We ran TASK on r2SCAN+rVV10 geometries on a shorted capacitor of wurtzite AlN (0001) between SrO-ended SrIrO3(001) electrodes (8 cation planes thick, cubic perovskite SrIrO3 strained to fit the film, abrupt single-domain model) (remark: the same calculation in HSE06 missed its lab check; an electrode reconstructed; carriers spilled into the film in r2SCAN+rVV10, so barriers and fields reflect a pinned band edge, not the interface) and found that its electron barrier Φe at the interface with negative bound polarization charge is 6.14 eV, its electron barrier height for polarization directed toward the interface is 2.79 eV, its hole SBH at the interface on the tail side of the polarization vector is -0.23 eV and its φBp at the interface where P points from the film into the electrode is 3.12 eV. When the gas-phase dissociative ionization e⁻ + IrCl(OH) → Ir(OH)⁺ + Cl + 2 e⁻ is calculated with B2GP-PLYP-D3(BJ)//ωB97X-D3(BJ) (remark: not checked against measurements), the thermodynamic threshold (T = 0 K) is 12.68 eV.